Simulation summary

SrAg2Sn3 [P6/mmm]
functional: PBEsol
mean atomic volume: 25.7 Å3/atom

SrFeCoP2 [I-4m2]
functional: MACE-MPA-0 (machine-learned potential)
mean atomic volume: 16.4 Å3/atom

Ta3Cr [P4/mmm], +2% biaxial strain in the (100) plane
functional: LDA
density of states N(E) averaged over approximately EF ± 0.2 eV: 1.136 states/eV per atom
average Fermi velocity: 4.586 10⁵ m/s
energy difference ΔE with respect to the unstrained lattice: 9.752 meV per atom
average of the two in-plane principal stresses (tension taken as positive): 5.337 GPa

RuNiZnGa [F-43m]
functional: PBEsol
bulk elastic modulus: 199 GPa

Tl6WO12 [R-3], cell parameters taken from Sc6WO12
functional: PBEsol
calculated smallest valence-to-conduction band gap at the same k-point: 0.874 eV

NbW3CN3 [P-6m2]
functional: PET-OMAD-S (machine-learned potential)
single-crystal elastic constant C44: 178.3 GPa
polycrystalline Poisson's ratio ν (Hill average): 0.281
longitudinal sound velocity vl (polycrystalline): 6.504 km/s
transverse sound velocity vt of the polycrystalline aggregate: 3.590 km/s
ΘD (elastic): 547.9 K

NiSnSb [Pmn21]
functional: SevenNet-l3i5 (machine-learned potential)
remark: doubtful: it relaxed to a cell whose proportions differ from the given one's by over 8%
Hill shear modulus: 21.81 GPa
Hill-averaged Young's modulus: 60.21 GPa
polycrystalline Poisson's ratio ν (Hill average): 0.381
longitudinal sound velocity vl (polycrystalline): 3.793 km/s
transverse sound velocity vt of the polycrystalline aggregate: 1.666 km/s
ΘD (elastic): 202.7 K

Zr2In [I4/mmm]
functional: HSE06
remark: without LO-TO splitting
highest phonon wavenumber at q = 0 (without LO–TO splitting): 171 cm-1

La2Cu [R-3m]
functional: PBEsol
ρλ figure of merit for basal-plane transport: 13.06 10⁻¹⁶ Ω m²
ρ0λ along c: 9.026 10⁻¹⁶ Ω m²

PdPtS4 [P2/m]
functional: rVV10
density of states N(E) averaged over approximately EF ± 0.4 eV: 0.270 states/eV per atom
highest Γ-point phonon frequency of the simulation cell: 321.0 cm-1
E_mix (ref. PdS2 and PtS2, both P-3m1): 2.290 meV per atom

Mg2Cd2Zn2Se5S [C2]
functional: PBEsol
mean atomic volume: 24.8 Å3/atom

Ni9CuAg2 [C2/m]
functional: MACE-MPA-0 (machine-learned potential)
mean atomic volume: 12.2 Å3/atom

Cs2WO2S2 [C2/c], -2.25% biaxial strain in the (001) plane, other dimensions held
functional: PET-OMat-S (machine-learned potential)
energy difference ΔE with respect to the unstrained lattice: 3.304 meV per atom
average of the two in-plane principal stresses (tension taken as positive): -0.796 GPa

TaOsP [P-62m]
functional: TM
remark: doubtful: it includes the strain energy of another functional's geometry
formation energy from the elements: -0.59 eV/atom

Ta5W [P-3m1], at 8 GPa
functional: EAM (force field)
mean atomic volume: 17.0 Å3/atom

MgHgZnSe3 [P3m1]
functional: AM05
directionally averaged hole effective mass (harmonic mean): 0.132 m₀

SiO2 [Cc]
functional: PBEsol
lowest optical-branch frequency at the BZ center (negative for an imaginary mode): 36.24 cm-1
average electronic part of the relative permittivity: 2.222
directionally averaged long-wavelength refractive index: 1.491
expt.: refractive index 1.47 (tridymite, at 589 nm, average over directions); SiO2 (phase not stated): electronic permittivity 2.3 (from n squared)

Ra2SrCaBr8 [C2/m], uniaxial strain ∥ [010]: +1%
functional: r2SCAN
mean atomic volume: 36.6 Å3/atom

WAlSe2S2 [Cmmm]
functional: HISS
density of states N(E) averaged over approximately EF ± 0.4 eV: 0.397 states/eV per atom
highest Γ-point phonon frequency of the simulation cell: 448.4 cm-1

Zr2SnS6 [P-3m1]
functional: PBEsol
calculated energy band gap: 0.80 eV

TaSiSb [P4/nmm]
functional: MACE-MPA-0 (machine-learned potential)
single-crystal elastic constant C44: 112.0 GPa
polycrystalline Poisson's ratio ν (Hill average): 0.265
longitudinal sound velocity vl (polycrystalline): 5.565 km/s
transverse sound velocity vt of the polycrystalline aggregate: 3.149 km/s
ΘD (elastic): 395.7 K

Zn5SSe3Te [Imm2]
functional: r2SCAN
formation energy from the elements: -0.79 eV/atom

CdGaAsSe [R3m]
functional: TPSS
formation energy from the elements: -0.43 eV/atom

LaAgOS [Cmme], cell parameters taken from LaAuOS
functional: HISS+SOC
calculated smallest valence-to-conduction band gap at the same k-point: 3.048 eV